{"formula": "CaCuScTe3", "sg": "No. 11", "case": "holes", "xc": "r²SCAN + spin-orbit coupling", "remark": "The undoped crystal's own electrons and holes change the coefficient by 10 μV/K or more up to 10¹⁸ per cm³ at 300 K, up to 10¹⁹ at 600 K and up to 10²⁰ at 900 K, and the second set's often at heavier doping and lower temperature too. Those values, of which some even have their sign reversed, hang on the gap, and on giving electrons and holes the same relaxation time. r2SCAN usually makes a gap too narrow. HSE06 gives these bands a gap of 0.70 eV", "Seebeck coefficient (1e+18 cm⁻³ doping, 300 K) [μV/K]": 418, "Seebeck coefficient (1e+19 cm⁻³ doping, 300 K) [μV/K]": 238, "Seebeck coefficient (1e+20 cm⁻³ doping, 300 K) [μV/K]": 95, "Seebeck coefficient (1e+21 cm⁻³ doping, 300 K) [μV/K]": 26}
{"formula": "Ba2ZrTe2S2", "sg": "No. 139", "case": "at 600 K", "xc": "r²SCAN+rVV10", "50% quantile of the κL-weighted phonon frequency distribution [1/cm]": 54, "90% quantile of the κL-weighted phonon frequency distribution [1/cm]": 185}
{"formula": "CaCu5-type YCu5", "sg": "No. 191", "xc": "r2SCAN", "√⟨u²⟩ per Cartesian component for Y at 298 K [angstrom]": 0.091, "√⟨u²⟩ per Cartesian component for Cu at 298 K [angstrom]": 0.086}
{"formula": "ZnBeTe2", "sg": "No. 8", "xc": "r²SCAN+rVV10", "avg. on-site spring constant k of Zn [N/m]": 101, "avg. on-site spring constant k of Be [N/m]": 92, "avg. on-site spring constant k of Te [N/m]": 134}
{"formula": "Sr2Ni(BO3)2", "sg": "No. 12", "xc": "r²SCAN+U", "Sr-projected mean phonon frequency [1/cm]": 143, "Ni-projected mean phonon frequency [1/cm]": 209, "B-projected mean phonon frequency [1/cm]": 897, "O-projected mean phonon frequency [1/cm]": 471}
{"formula": "AgMg2InSe4", "sg": "No. 121", "case": "holes", "xc": "r²SCAN + spin-orbit coupling", "peak thermoelectric power factor per relaxation time at 300 K [×10¹⁰ W/(m K² s)]": 14, "peak thermoelectric power factor per relaxation time at 600 K [×10¹⁰ W/(m K² s)]": 36, "peak thermoelectric power factor per relaxation time at 900 K [×10¹⁰ W/(m K² s)]": 46}
{"formula": "GeWF6", "sg": "No. 148", "xc": "r²SCAN+U", "remark": "has imaginary modes", "minimum phonon frequency (negative if imaginary) [1/cm]": -302, "maximum phonon frequency [1/cm]": 607}
{"formula": "orthorhombic barium metaniobate", "sg": "No. 20", "xc": "r2SCAN", "Ba a-axis RMS displacement at 298 K [angstrom]": 0.081, "root-mean-square displacement of barium atoms along b at 298 K [angstrom]": 0.104, "rms displacement of Ba along c at 298 K [angstrom]": 0.107, "Nb a-axis RMS displacement at 298 K [angstrom]": 0.065, "root-mean-square displacement of niobium atoms along b at 298 K [angstrom]": 0.067, "rms displacement of Nb along c at 298 K [angstrom]": 0.073}
{"formula": "LaGaF6", "sg": "No. 225", "case": "holes", "xc": "HSE06 + spin-orbit coupling", "remark": "The holes are so heavy that they may hop rather than move in bands, which the calculation assumes", "Seebeck coefficient (1e+18 cm⁻³ doping, 300 K) [μV/K]": 852, "Seebeck coefficient (1e+19 cm⁻³ doping, 300 K) [μV/K]": 654, "Seebeck coefficient (1e+20 cm⁻³ doping, 300 K) [μV/K]": 455, "Seebeck coefficient (1e+21 cm⁻³ doping, 300 K) [μV/K]": 257}
{"formula": "cesium nickel trichloride", "sg": "No. 194", "case": "at 300 K", "xc": "r²SCAN+U+rVV10", "lattice thermal conductivity along the a axis [W/(m·K)]": 0.96, "κL along b [W/(m·K)]": 0.96, "κ_lat (c axis) [W/(m·K)]": 3.9}
{"formula": "ZnBeSi2N4", "sg": "No. 82", "xc": "r2SCAN", "remark": "signs depend on the cell's orientation", "electronic part of the linear electro-optic coefficient r13 [pm/V]": -0.01, "electronic part of the linear electro-optic coefficient r41 [pm/V]": -0.47, "electronic part of the linear electro-optic coefficient r63 [pm/V]": -0.47, "electronic part of the linear electro-optic coefficient r51 [pm/V]": -0.01}
{"formula": "ordered Cd0.2Zn0.8Te", "sg": "No. 156", "case": "holes", "xc": "r²SCAN + spin-orbit coupling", "Seebeck coefficient (1e+18 cm⁻³ doping, 300 K) [μV/K]": 340, "Seebeck coefficient (1e+19 cm⁻³ doping, 300 K) [μV/K]": 148, "Seebeck coefficient (1e+20 cm⁻³ doping, 300 K) [μV/K]": 53}
{"formula": "BaCu2F7", "sg": "No. 15", "xc": "r2SCAN", "remark": "may be too low, without LO-TO splitting", "maximum phonon frequency [1/cm]": 558}
{"formula": "Rb2GeSi3O9", "sg": "No. 176", "xc": "r2SCAN", "remark": "without LO-TO splitting", "top zone-centre optical mode [1/cm]": 1181}
{"formula": "AgScZrSe4", "sg": "No. 74", "case": "at 300 K", "xc": "r²SCAN+rVV10", "phonon frequency below which 50% of the heat is carried for a grain size of 100 nm [1/cm]": 37, "phonon frequency below which 90% of the heat is carried for a grain size of 100 nm [1/cm]": 180}
{"formula": "Ga4Se3S", "sg": "P63mc", "xc": "r²SCAN+rVV10 and r²SCAN", "remark": "signs depend on the cell's orientation", "piezoelectric constant d15 [pC/N]": -0.3, "piezoelectric constant d31 [pC/N]": -0.1, "piezoelectric constant d33 [pC/N]": 0.3}
{"formula": "KFe2Se3", "sg": "Cmcm", "case": "at 300 K", "xc": "r2SCAN", "lattice thermal conductivity along the a axis [W/(m·K)]": 0.26, "κL along b [W/(m·K)]": 0.17, "κ_lat (c axis) [W/(m·K)]": 1.3}
{"formula": "c-Zr3N4", "sg": "I-43d", "xc": "r2SCAN", "Fröhlich polaron constant α of conduction electrons": 0.577, "electron polaron stabilization energy [meV]": 44, "electron polaron effective mass [m0]": 0.46, "Fröhlich polaron coupling constant for holes": 0.768, "binding energy of the hole polaron [meV]": 58, "hole effective mass including the polaron correction [m0]": 0.93}
{"formula": "C7H7CaNO6", "sg": "No. 15", "case": "holes", "xc": "r²SCAN + spin-orbit coupling", "remark": "The holes are so heavy that they may hop rather than move in bands, which the calculation assumes", "Seebeck coefficient (1e+18 cm⁻³ doping, 300 K) [μV/K]": 737, "Seebeck coefficient (1e+19 cm⁻³ doping, 300 K) [μV/K]": 539, "Seebeck coefficient (1e+20 cm⁻³ doping, 300 K) [μV/K]": 340, "Seebeck coefficient (1e+21 cm⁻³ doping, 300 K) [μV/K]": 142}
{"formula": "Zr3Ni4Bi4", "sg": "No. 121", "case": "at 300 K", "xc": "r2SCAN", "median heat-carrier MFP [nm]": 99, "median phonon group velocity (heat-carrying modes) [km s⁻¹]": 2.2, "median τ of heat-carrying phonons [ps]": 43}
{"formula": "Cs3CdBr5", "sg": "I4/mcm", "case": "holes", "xc": "r²SCAN + spin-orbit coupling", "remark": "The holes are so heavy that they may hop rather than move in bands, which the calculation assumes", "Seebeck coefficient (1e+18 cm⁻³ doping, 300 K) [μV/K]": 734, "Seebeck coefficient (1e+19 cm⁻³ doping, 300 K) [μV/K]": 536, "Seebeck coefficient (1e+20 cm⁻³ doping, 300 K) [μV/K]": 339, "Seebeck coefficient (1e+21 cm⁻³ doping, 300 K) [μV/K]": 140}
{"formula": "Fe3TeO8", "sg": "No. 3", "xc": "r²SCAN+U", "Fe-projected mean phonon frequency [1/cm]": 253, "Te-projected mean phonon frequency [1/cm]": 247, "O-projected mean phonon frequency [1/cm]": 449}
{"formula": "zircon-type holmium orthoarsenate", "case": "electrons", "xc": "r²SCAN + spin-orbit coupling", "Seebeck coefficient (1e+18 cm⁻³ doping, 900 K) [μV/K]": -538, "Seebeck coefficient (1e+19 cm⁻³ doping, 900 K) [μV/K]": -341, "Seebeck coefficient (1e+20 cm⁻³ doping, 900 K) [μV/K]": -160}
{"formula": "Na8CeSi6O18", "sg": "R-3m", "case": "holes", "xc": "HSE06 + spin-orbit coupling", "remark": "The holes are so heavy that they may hop rather than move in bands, which the calculation assumes", "Seebeck coefficient (1e+18 cm⁻³ doping, 900 K) [μV/K]": 854, "Seebeck coefficient (1e+19 cm⁻³ doping, 900 K) [μV/K]": 655, "Seebeck coefficient (1e+20 cm⁻³ doping, 900 K) [μV/K]": 457, "Seebeck coefficient (1e+21 cm⁻³ doping, 900 K) [μV/K]": 259}